Crystal & Space group & Case & Theory & Result \\
\hline
BaGa$_2$GeSe$_6$ (BGGSe) & P1 & - & r²SCAN & K$_0$ 29 GPa \\
Y3HgSe2 & Immm & - & r²SCAN & formation energy -1.56 eV atom⁻¹ \\
ordered MgTe$_{0.75}$S$_{0.25}$ & P-4m2 & - & a fit to the RPA's screening (on r2SCAN's bands) & reciprocal screening length 1.11 Å⁻¹ \\
ScNbNi2Ge2 & R3m & (11-20) surface, no spin & r²SCAN & surface energy σ 2.21 J m-2 \\